| Compound | Symmetry | Method | Remark | Result |
|---|---|---|---|---|
| La₂Co₂Si₂C | C2/m | DFT-r2SCAN | - | mean local plus induced spin moment per Co atom 0.53 Bohr magnetons |
| CuVS₂ | R3m | DFT-r2SCAN | With all its spins parallel, the crystal lies 75 meV per spin above this order in r2SCAN, which is far less than in the model. So its spins don't follow the model, and none of these values can be relied on | mean local plus induced spin moment per V atom 0.96 Bohr magnetons |
| KMnCl₃ | P4/mbm | r²SCAN+U | - | mean local plus induced spin moment per Mn atom 5 Bohr magnetons |
| CoCrO₄·H₂O | C2/c | r²SCAN+U | - | mean local plus induced spin moment per Co atom 3 Bohr magnetons |
| SrLa₃NiCoO₈ | Pm | r²SCAN+U | - | mean local plus induced spin moment per Ni atom 2 Bohr magnetons; mean local plus induced spin moment per Co atom 2 Bohr magnetons |
| BaFe(SeO₄)₂ | P-1 | r²SCAN+U | - | mean local plus induced spin moment per Fe atom 4 Bohr magnetons |
| CsCdCo2Br8 | R-3 | DFT-r2SCAN | - | mean local plus induced spin moment per Co atom 3.49 Bohr magnetons |
| MnNbVO₆ | Cm | r²SCAN+U | - | mean local plus induced spin moment per Mn atom 5 Bohr magnetons |
| MnZrS3 | P21/m | DFT-r2SCAN | - | mean local plus induced spin moment per Mn atom 4.94 Bohr magnetons |
| CoGa₂Cl₈ | C2/c | r²SCAN+U+rVV10 | - | mean local plus induced spin moment per Co atom 3 Bohr magnetons |
| Sr₃MgRu₂O₉ | P-3m1 | DFT-r2SCAN | - | mean local plus induced spin moment per Ru atom 2.66 Bohr magnetons |
| AgF₂ | Pbcn | r²SCAN+rVV10 | - | mean local plus induced spin moment per Ag atom 0.70 Bohr magnetons |